[PBEsol] Hf3Re (Immm): calculated band gap = 0.0 eV
[LDA] InN4Zr6 (Cmcm): compression modulus = 200 GPa
[r2SCAN+rVV10] NZn2Zr4 (Fd-3m), (211) surface plane: E_surf = 2.2 J/m2
[r2SCAN+rVV10] Cu2HgS2SnTe2 (P1), (1-11) surface plane (remark: may be polar): E_surf = 0.5 J/m2